When MnCu<sub>5</sub> intermetallic (Amm2) is calculated with PET-OMat-S (machine-learned potential) (remark: not the ground state), the incompressibility is 73 GPa.
We ran r²SCAN on C<sub>3</sub>HfNTa<sub>4</sub> (Cm) and found that its unit-cell parameter a is 9.969 angstrom, its lattice parameter b is 4.453 angstrom, its length of lattice vector c is 7.046 angstrom, its mass density is 14.28 g cm⁻³, its mean NN distance is 2.152 angstrom and its lattice parameter β (conventional cell) is 134.9 °.
When VAlO<sub>3</sub> (vanadium aluminum oxide) (P6<sub>3</sub>/mmc) (AFM ↑↓↑↓) is calculated with HSE, the largest local spin magnetic moment μ<sub>spin</sub> is 1.872 μB and the energy relative to the ferromagnetically initialized solution is 0.028 meV per V atom.
When Ag<sub>2</sub>Sn<sub>5</sub> intermetallic (C2/m) is calculated with PET-OMat-S (machine-learned potential) (remark: doubtful), the softest optical mode frequency at q = 0 (negative if unstable) is 18.71 cm^-1.
When Ni<sub>4</sub>InSn<sub>2</sub>Sb (nickel indium tin antimonide) (I4/mmm) is calculated with rev-vdW-DF2 (remark: doubtful: it includes the strain energy of another functional's geometry), the E<sub>f</sub> is 0.06 eV/atom.
We ran SevenNet-0 (machine-learned potential) on ScFeC<sub>2</sub> (scandium iron carbide) (Amm2) (remark: without LO-TO splitting) and found that its highest optical phonon frequency at Γ is 1189 cm^-1.
When Lu<sub>2</sub>O<sub>2</sub>Sb (I4/mmm) is calculated with GGA-PBEsol, the volume is 18.0 Å^3/atom.
When ZrCo<sub>3</sub> intermetallic (Pm-3m) is calculated with GGA-PBEsol, the electronic DOS in a window of about ±0.2 eV centered on the Fermi energy is 1.275 states/eV per atom, the average Fermi velocity is 2.436 10⁵ m/s, the modulus of rigidity (Hill average) is 76.72 GPa, the aggregate Young's modulus Y (VRH) is 203.3 GPa, the elastic stiffness coefficient c<sub>11</sub> is 257.2 GPa and the elastic stiffness coefficient c<sub>12</sub> is 161.5 GPa.
When C<sub>7</sub>H<sub>7</sub>NO<sub>3</sub>S (P-1) is calculated with r2SCAN+D3(BJ) (remark: without LO-TO splitting), the highest optical phonon frequency at Γ is 3238 cm^-1.
We ran r²SCAN on Sc3SnO2 (P63/mmc) (+2.25% shear strain between [0001] and [1-100]) and found that its electronic DOS in a window of about ±0.4 eV centered on the Fermi energy is 0.460 states/eV per atom, its strain energy E<sub>s</sub> is 1.953 meV/atom and its shear stress component is 1.901 GPa.
When InGaAlN<sub>3</sub> (indium gallium aluminum nitride) (Pmm2) (Pmm2 site ordering, fraction of unlike pairs = 60%) is calculated with GGA-PBEsol, the volume is 12.3 Å^3/atom.
When Ag3TlHfS4 (P-43m) is calculated with BEEF-vdW, the volume is 29.0 Å^3/atom.
We ran optB88-vdW on B3N2As (R32) and found that its computed bandgap energy is 1.12 eV.
We ran GGA-PBEsol on bismuth (Pnma) (starting from the P21/m structure) (remark: doubtful: the k-mesh, or the interpolation on it, may be too coarse) and found that its electronic DOS in a window of about ±0.2 eV centered on the Fermi energy is 0.448 states/eV per atom and its average Fermi velocity is 6.068 10⁵ m/s.
We ran MACE-MPA-0 (machine-learned potential) on Sc2NiGa (P4/mmm) (remark: without LO-TO splitting) and found that its highest optical phonon frequency at Γ is 209 cm^-1.
When PdFe4Co4Ni (P4mm) is calculated with SevenNet-l3i5 (machine-learned potential), the softest optical mode frequency at q = 0 (negative if unstable) is 68.10 cm^-1.
We ran TM on Co<sub>3</sub>Pd<sub>2</sub>Pt<sub>3</sub> intermetallic (P3m1) and found that its magnetization M is 0.94 μB per atom.
When AlAs<sub>6</sub>Ga<sub>4</sub>In<sub>3</sub>Sb<sub>2</sub> (Pm) is calculated with r²SCAN, the E<sub>f</sub> is -0.37 eV/atom.
When RbAuS<sub>2</sub> (rubidium gold sulfide) (Cmcm) is calculated with GGA-PBEsol, the CBM effective mass is 0.60 m_e.
When Mg2Zn2SeTe3 (P3m1) is calculated with SevenNet-0+D3(BJ) (machine-learned potential), the modulus of rigidity (Hill average) is 13.20 GPa, the aggregate Young's modulus Y (VRH) is 36.05 GPa, the elastic stiffness coefficient c<sub>11</sub> is 64.58 GPa, the elastic stiffness coefficient c<sub>12</sub> is 37.95 GPa, the elastic stiffness coefficient c<sub>13</sub> is 32.09 GPa and the elastic stiffness coefficient c<sub>33</sub> is 68.79 GPa.
When TiRu<sub>5</sub>Al<sub>4</sub> intermetallic (P4/mmm) is calculated with PET-OMat-S (machine-learned potential), the E<sub>f</sub> is -0.66 eV/atom.
We ran r²SCAN on Rb<sub>2</sub>CuNiCl<sub>6</sub> (rubidium copper nickel chloride) (P-3m1) and found that its electronic DOS in a window of about ±0.2 eV centered on the Fermi energy is 0.471 states/eV per atom and its largest local spin magnetic moment μ<sub>spin</sub> is 1.577 μB.
We ran GGA-PBEsol on lithium indium telluride (I-42d) (keeping the LiGaTe<sub>2</sub> lattice) (remark: doubtful) and found that its CBM effective mass is 0.42 m_e.
We ran HSE on SSc<sub>2</sub>Te<sub>2</sub> (R-3m) and found that its computed bandgap energy is 0.47 eV.